Calculated properties

Ca1 O6 Ra2 Se1 (space group Fm$\bar{3}$m), neutral missing Ra atom (VRa), 40-atom supercell / DFT-PBEsol / net spin moment of the cell 1.991 μB / largest spin moment on one atom 0.080 μB
Ba1 Co1 O8 S2 (space group R$\bar{3}$), neutral missing Ba atom (VBa), 48-atom supercell / DFT-r2SCAN / net spin moment of the cell 14 μB / largest spin moment on one atom 2.938 μB